DFT results

- NH4H2PO3 (space group P21/c, No. 14): r²SCAN+rVV10 C44 10.6 GPa, C55 15.1 GPa, C66 12.4 GPa, C15 -5.6 GPa, C25 -4.6 GPa, C35 -5.2 GPa
- Sr2Pt4CuGe3 (space group P-4m2, No. 115): r2SCAN C11 156 GPa, C12 72.2 GPa, C13 108 GPa, C33 154 GPa, C44 37.5 GPa, C66 5.9 GPa
- Mg3BiSb (space group P-1, No. 2): r²SCAN+rVV10 C45 0.2 GPa, C46 0.0 GPa, C56 -0.9 GPa
- Ba12Pt5Ag (space group C2/m, No. 12): r²SCAN+rVV10 C11 33.4 GPa, C12 12.6 GPa, C13 8.2 GPa, C22 33.3 GPa, C23 8.2 GPa, C33 18.6 GPa
- BaPtCuGa5 (space group Imm2, No. 44): r2SCAN C11 109 GPa, C12 63.1 GPa, C13 38.8 GPa, C22 143 GPa, C23 36.9 GPa, C33 110 GPa
- NbRu3P2 (space group Pmc21, No. 26): r2SCAN C44 101 GPa, C55 119 GPa, C66 105 GPa
- Co5GaAl4 (space group P4/mmm, No. 123): r2SCAN C11 299 GPa, C12 112 GPa, C13 108 GPa, C33 336 GPa, C44 152 GPa, C66 153 GPa
- Mn2RhSe4 (space group C2/m, No. 12): r2SCAN C44 11.3 GPa, C55 32.9 GPa, C66 34.0 GPa, C15 -10.3 GPa, C25 5.8 GPa, C35 10.1 GPa
- NaNi4(CO3)3(OH)3·3H2O (space group P63): r²SCAN+U+rVV10 C11 114 GPa, C12 50.1 GPa, C13 45.3 GPa, C33 125 GPa, C44 45.9 GPa
- Ca2IrAl3 (space group P63/mmc, No. 194): r2SCAN C11 143 GPa, C12 37.5 GPa, C13 50.9 GPa, C33 203 GPa, C44 67.2 GPa
- Ti2Ta2C3 (space group C2/m): r2SCAN C46 6.5 GPa
- Ca2Mg3Ni2 (space group C2/m): r2SCAN C11 70.4 GPa, C12 31.2 GPa, C13 27.2 GPa, C22 69.2 GPa, C23 50.3 GPa, C33 71.3 GPa
- Ag2SiTeS4 (space group P1): r²SCAN+rVV10 C45 -0.8 GPa, C46 6.4 GPa, C56 0.9 GPa
- Na2Ba6Si4O15 (space group P21/c, No. 14): r2SCAN C44 39.3 GPa, C55 43.0 GPa, C66 47.7 GPa, C15 4.6 GPa, C25 4.6 GPa, C35 1.4 GPa
- Sr2Mg2Al15 (space group R-3m, No. 166): r2SCAN C11 118 GPa, C12 42.3 GPa, C13 39.3 GPa, C33 110 GPa, C44 25.1 GPa, C14 -4.0 GPa
- Ta2Te3 (space group C2/m, No. 12): r²SCAN+rVV10 C11 42.9 GPa, C12 15.9 GPa, C13 13.7 GPa, C22 135 GPa, C23 24.6 GPa, C33 173 GPa
- Ca8Bi3Sb3 (space group C2): r²SCAN+rVV10 C11 66.2 GPa, C12 21.9 GPa, C13 34.5 GPa, C22 79.5 GPa, C23 22.5 GPa, C33 63.3 GPa
- C3H7CoNO7 (space group P212121, No. 19): r²SCAN+U+rVV10 C11 45.8 GPa, C12 21.8 GPa, C13 13.7 GPa, C22 43.5 GPa, C23 11.5 GPa, C33 23.8 GPa
- La2AgGa7 (space group P4mm): r2SCAN C11 95.4 GPa, C12 57.3 GPa, C13 67.5 GPa, C33 113 GPa, C44 42.7 GPa, C66 40.0 GPa
- Mg3ZnGa2 (space group Cmmm, No. 65): r2SCAN C44 25.2 GPa, C55 25.8 GPa, C66 30.3 GPa
- Sc4CNS2 (space group P2/m): r2SCAN C44 109 GPa, C55 108 GPa, C66 99.6 GPa, C15 -10.9 GPa, C25 10.4 GPa, C35 0.4 GPa
- Mg2Rh3O8 (space group C2/m): r2SCAN C11 163 GPa, C12 78.0 GPa, C13 115 GPa, C22 269 GPa, C23 99.9 GPa, C33 234 GPa
- double perovskite Ca2ScOsO6: r2SCAN C46 -0.6 GPa
- RbCd4AsP2 (space group R-3m, No. 166): r²SCAN+rVV10 C11 94.9 GPa, C12 38.0 GPa, C13 23.4 GPa, C33 62.8 GPa, C44 21.0 GPa, C14 3.7 GPa